Computed values

tetragonal Pd$_{7}$ScSi$_{2}$ (space group I4/mmm) | r²SCAN | CIELAB lightness 80 | CIE 1976 a* coordinate -1 | b* -1 | C* 1
tetragonal SnGaPt$_{6}$ (space group P4/mmm) | r²SCAN | CIELAB lightness 84 | CIE 1976 a* coordinate -1 | b* 1 | C* 1
Ti3Au2Al (space group P4/mmm) | r²SCAN | CIELAB lightness 77 | CIE 1976 a* coordinate -1 | b* 0.00 | C* 1
ZnInAl (space group P21/m) | r²SCAN | CIELAB lightness 92 | CIE 1976 a* coordinate -1 | b* -1 | C* 1
hexagonal Fe$_{6}$MnGe$_{6}$ (space group P6/mmm) | r²SCAN | CIELAB lightness 77 | CIE 1976 a* coordinate 0.00 | b* 3 | C* 3
tetragonal In$_{4}$Rh$_{5}$Y (space group P4/mmm) | r²SCAN | CIELAB lightness 75 | CIE 1976 a* coordinate 1 | b* 3 | C* 3
orthorhombic PtPd$_{2}$P (space group Pnma) | r²SCAN | CIELAB lightness 77 | CIE 1976 a* coordinate 4 | b* 8 | C* 9
orthorhombic GaCuNb (space group Amm2) | r²SCAN | CIELAB lightness 79 | CIE 1976 a* coordinate 0.00 | b* 7 | C* 7